Computed values

Cu$_{3}$NbSe$_{2}$S$_{2}$ in No. 35 (at 300 K) was studied in r2SCAN meta-GGA, where its frequency at which the normalised accumulated lattice thermal conductivity reaches 50% equals 43 cm^-1 and its frequency at which the normalised accumulated lattice thermal conductivity reaches 90% equals 65 cm^-1. SmNbO4 in C2/c (at 600 K) was studied in r2SCAN meta-GGA, where its frequency at which the normalised accumulated lattice thermal conductivity reaches 50% equals 73 cm^-1 and its frequency at which the normalised accumulated lattice thermal conductivity reaches 90% equals 390 cm^-1. Within r2SCAN meta-GGA, LaY$_{3}$V$_{4}$O$_{16}$ in No. 21 (at 600 K) is found to have a frequency at which the normalised accumulated lattice thermal conductivity reaches 50% of 69 cm^-1 and a frequency at which the normalised accumulated lattice thermal conductivity reaches 90% of 201 cm^-1. In$_{2}$SnTeO$_{8}$ in No. 65 (at 300 K) was studied in r2SCAN meta-GGA, where its frequency at which the normalised accumulated lattice thermal conductivity reaches 50% equals 82 cm^-1 and its frequency at which the normalised accumulated lattice thermal conductivity reaches 90% equals 201 cm^-1. Within r2SCAN meta-GGA, aluminum fluoride oxide in No. 62 (at 600 K) is found to have a frequency at which the normalised accumulated lattice thermal conductivity reaches 50% of 102 cm^-1 and a frequency at which the normalised accumulated lattice thermal conductivity reaches 90% of 503 cm^-1. Within r²SCAN+U, NiPtF6 in P-31c (at 300 K) is found to have a frequency at which the normalised accumulated lattice thermal conductivity reaches 50% of 57 cm^-1 and a frequency at which the normalised accumulated lattice thermal conductivity reaches 90% of 160 cm^-1. Within r2SCAN meta-GGA, barium aluminum tantalate in No. 166 (at 600 K) is found to have a frequency at which the normalised accumulated lattice thermal conductivity reaches 50% of 58 cm^-1 and a frequency at which the normalised accumulated lattice thermal conductivity reaches 90% of 263 cm^-1. BaPdO$_{2}$ in No. 63 (at 600 K) was studied in r2SCAN meta-GGA, where its frequency at which the normalised accumulated lattice thermal conductivity reaches 50% equals 61 cm^-1 and its frequency at which the normalised accumulated lattice thermal conductivity reaches 90% equals 207 cm^-1. Ba2MgF6 in P-3m1 (at 300 K) was studied in r2SCAN meta-GGA, where its frequency at which the normalised accumulated lattice thermal conductivity reaches 50% equals 70 cm^-1 and its frequency at which the normalised accumulated lattice thermal conductivity reaches 90% equals 303 cm^-1. CrNbF$_{6}$ in No. 2 (at 300 K) was studied in r²SCAN+U, where its frequency at which the normalised accumulated lattice thermal conductivity reaches 50% equals 52 cm^-1 and its frequency at which the normalised accumulated lattice thermal conductivity reaches 90% equals 290 cm^-1. Within r²SCAN+U, NaTlNiF6 in P-31c (at 300 K) is found to have a frequency at which the normalised accumulated lattice thermal conductivity reaches 50% of 45 cm^-1 and a frequency at which the normalised accumulated lattice thermal conductivity reaches 90% of 157 cm^-1. Within r2SCAN meta-GGA, BaBe$_{2}$Si$_{2}$O$_{7}$ in No. 62 (at 600 K) is found to have a frequency at which the normalised accumulated lattice thermal conductivity reaches 50% of 128 cm^-1 and a frequency at which the normalised accumulated lattice thermal conductivity reaches 90% of 548 cm^-1. Within r²SCAN+rVV10, Sr$_{5}$Si$_{2}$P$_{6}$ in No. 55 (at 600 K) is found to have a frequency at which the normalised accumulated lattice thermal conductivity reaches 50% of 56 cm^-1 and a frequency at which the normalised accumulated lattice thermal conductivity reaches 90% of 185 cm^-1. Mn$_{3}$CrS$_{6}$ in No. 148 (at 600 K) was studied in r2SCAN meta-GGA, where its frequency at which the normalised accumulated lattice thermal conductivity reaches 50% equals 61 cm^-1 and its frequency at which the normalised accumulated lattice thermal conductivity reaches 90% equals 160 cm^-1. CuMn$_{2}$(PO$_{4}$)$_{2}$ in No. 2 (at 300 K) was studied in r²SCAN+U, where its frequency at which the normalised accumulated lattice thermal conductivity reaches 50% equals 63 cm^-1 and its frequency at which the normalised accumulated lattice thermal conductivity reaches 90% equals 163 cm^-1. Within r2SCAN meta-GGA, ZrRhAs in F-43m (at 300 K) is found to have a frequency at which the normalised accumulated lattice thermal conductivity reaches 50% of 101 cm^-1 and a frequency at which the normalised accumulated lattice thermal conductivity reaches 90% of 169 cm^-1. titanite (calcium titanosilicate) in No. 15 (at 300 K) was studied in r2SCAN meta-GGA, where its frequency at which the normalised accumulated lattice thermal conductivity reaches 50% equals 133 cm^-1 and its frequency at which the normalised accumulated lattice thermal conductivity reaches 90% equals 437 cm^-1. Within r²SCAN+U, NiTeO$_{4}$ in No. 14 (at 600 K) is found to have a frequency at which the normalised accumulated lattice thermal conductivity reaches 50% of 93 cm^-1 and a frequency at which the normalised accumulated lattice thermal conductivity reaches 90% of 209 cm^-1. InSiTe$_{3}$ in No. 162 (at 600 K) was studied in r²SCAN+rVV10, where its frequency at which the normalised accumulated lattice thermal conductivity reaches 50% equals 27 cm^-1 and its frequency at which the normalised accumulated lattice thermal conductivity reaches 90% equals 60 cm^-1. Within r2SCAN meta-GGA, AlGeP in No. 156 (at 600 K) is found to have a frequency at which the normalised accumulated lattice thermal conductivity reaches 50% of 75 cm^-1 and a frequency at which the normalised accumulated lattice thermal conductivity reaches 90% of 180 cm^-1. K$_{2}$SiP$_{2}$ in No. 72 (at 600 K) was studied in r²SCAN+rVV10, where its frequency at which the normalised accumulated lattice thermal conductivity reaches 50% equals 60 cm^-1 and its frequency at which the normalised accumulated lattice thermal conductivity reaches 90% equals 291 cm^-1. Ba2CoSbO6 in I4/mmm (at 600 K) was studied in r²SCAN+U, where its frequency at which the normalised accumulated lattice thermal conductivity reaches 50% equals 73 cm^-1 and its frequency at which the normalised accumulated lattice thermal conductivity reaches 90% equals 292 cm^-1. LiSrBO$_{3}$ in No. 14 (at 300 K) was studied in r2SCAN meta-GGA, where its frequency at which the normalised accumulated lattice thermal conductivity reaches 50% equals 61 cm^-1 and its frequency at which the normalised accumulated lattice thermal conductivity reaches 90% equals 124 cm^-1. ordered Sr$_{3.5}$Ca$_{0.5}$PdO$_{6}$ in No. 155 (at 300 K) was studied in r2SCAN meta-GGA, where its frequency at which the normalised accumulated lattice thermal conductivity reaches 50% equals 59 cm^-1 and its frequency at which the normalised accumulated lattice thermal conductivity reaches 90% equals 148 cm^-1. Mg$_{14}$ZnMnO$_{16}$ in No. 47 (at 300 K) was studied in r²SCAN+U, where its frequency at which the normalised accumulated lattice thermal conductivity reaches 50% equals 70 cm^-1 and its frequency at which the normalised accumulated lattice thermal conductivity reaches 90% equals 309 cm^-1. Within r²SCAN+U, BaEr$_{2}$NiO$_{5}$ in No. 71 (at 300 K) is found to have a frequency at which the normalised accumulated lattice thermal conductivity reaches 50% of 66 cm^-1 and a frequency at which the normalised accumulated lattice thermal conductivity reaches 90% of 270 cm^-1. Aurivillius-phase calcium bismuth tantalate in No. 36 (at 300 K) was studied in r2SCAN meta-GGA, where its frequency at which the normalised accumulated lattice thermal conductivity reaches 50% equals 108 cm^-1 and its frequency at which the normalised accumulated lattice thermal conductivity reaches 90% equals 436 cm^-1. CsBiO$_{2}$ in No. 15 (at 300 K) was studied in r2SCAN meta-GGA, where its frequency at which the normalised accumulated lattice thermal conductivity reaches 50% equals 32 cm^-1 and its frequency at which the normalised accumulated lattice thermal conductivity reaches 90% equals 298 cm^-1. DyMoO$_{4}$F in No. 14 (at 600 K) was studied in r2SCAN meta-GGA, where its frequency at which the normalised accumulated lattice thermal conductivity reaches 50% equals 48 cm^-1 and its frequency at which the normalised accumulated lattice thermal conductivity reaches 90% equals 762 cm^-1. Within r²SCAN+rVV10, AsP$_{3}$ in No. 8 (at 300 K) is found to have a frequency at which the normalised accumulated lattice thermal conductivity reaches 50% of 81 cm^-1 and a frequency at which the normalised accumulated lattice thermal conductivity reaches 90% of 155 cm^-1. Within r2SCAN meta-GGA, calcium metavanadate in No. 12 (at 300 K) is found to have a frequency at which the normalised accumulated lattice thermal conductivity reaches 50% of 80 cm^-1 and a frequency at which the normalised accumulated lattice thermal conductivity reaches 90% of 385 cm^-1. D8m pentatungsten trisilicide (at 600 K) was studied in r2SCAN meta-GGA, where its frequency at which the normalised accumulated lattice thermal conductivity reaches 50% equals 74 cm^-1 and its frequency at which the normalised accumulated lattice thermal conductivity reaches 90% equals 176 cm^-1.